Calculated properties

| crystal | system | theory | remark | result |
|---|---|---|---|---|
| H2O adsorbed on bare zinc-blende ZnS(110) | coverage 0.82 per nm², intact | ωB97M-V//r²SCAN+rVV10 | the same calculation in r2SCAN+rVV10 missed its lab check | adsorption energy E_ads (negative = exothermic) -0.94 eV |
| SiH₃CH₃ on Si-terminated NiSi₂(111) | - | r²SCAN+rVV10//rev-vdW-DF2 | the same calculation in rev-vdW-DF2 missed its lab check | E_ads (negative if bound) -0.28 eV; formation energy (gas-phase references: CH₄, SiH₄, H₂) -0.02 eV |
| SiMe3(NMe2) adsorbed on bare α-quartz SiO2(0001), closed by siloxane bridges | molecularly adsorbed at 0.70 per nm² | RPA@PBEsol//r²SCAN+rVV10 | not checked against measurements | adsorption energy E_ads (negative = exothermic) -0.35 eV |
| CH3F adsorbed on Ir(111) | - | rev-vdW-DF2 | this method missed its lab check | E_ads (negative if bound) -0.23 eV; formation energy (gas-phase references: CH₄, HF, H₂) 0.88 eV |